| Formula | Space group | Case | Method | Remark | Result |
|---|---|---|---|---|---|
| La6PtCl11 | C2/m | - | r²SCAN+rVV10 | - | E_f -2.52 eV atom⁻¹ |
| tetragonal LiBO2 | - | interstitial boron (B_i) | DD-RSH-CAM | further charges may be stable | (2−/3−) CTL above the VBM 9.65 eV; (2−/3−) CTL below the CBM 2.04 eV |